V₂GeSn (P3m1, no. 156) by DFT-PBE → lowest optical-branch frequency at the BZ center (negative for an imaginary mode) 142.6 cm⁻¹
TaAl (Cmmm, no. 65) by rev-vdW-DF2 → lowest optical-branch frequency at the BZ center (negative for an imaginary mode) 165.2 cm⁻¹
TlGaSb₂ (P4̄m2, no. 115) by DFT-r2SCAN → lowest optical-branch frequency at the BZ center (negative for an imaginary mode) 10.94 cm⁻¹
Zn₃S₂Te (P3m1, no. 156) by DFT-r2SCAN → lowest optical-branch frequency at the BZ center (negative for an imaginary mode) 47.42 cm⁻¹
Hg₂Be₅S₆Te (R3m, no. 160) by PET-OMat-S (machine-learned potential) → lowest optical-branch frequency at the BZ center (negative for an imaginary mode) 15.42 cm⁻¹
Ga2AlAsSb2 (P3m1), +1.5% biaxial strain in the (0001) plane by DFT-PBEsol → lowest optical-branch frequency at the BZ center (negative for an imaginary mode) 41.12 cm⁻¹
cubic strontium titanium trioxide (Pm3̄m, no. 221), ε_[111] = -1.6%, uniaxial by PET-OMAD-S (machine-learned potential) → lowest optical-branch frequency at the BZ center (negative for an imaginary mode) -50.14 cm⁻¹
Pb₃ZnS₄ (R3̄m, no. 166) by MACE-MPA-0 (machine-learned potential) → lowest optical-branch frequency at the BZ center (negative for an imaginary mode) -48.94 cm⁻¹